First-principles data

- N(CH$_{3}$)$_{2}$* adlayer on Si–Ti-terminated C54-TiSi$_{2}$(131) (cell axes a < b < c), simulation cell of 1.11 nm² in the surface plane: rev-vdW-DF2 (remark: the surface itself rearranges; a forced packing, past saturation) work function at an adsorbate density of 7.2 nm⁻² 3.02 eV, average Bader charge per adsorbate at a coverage of 7.2 nm⁻² -0.67 e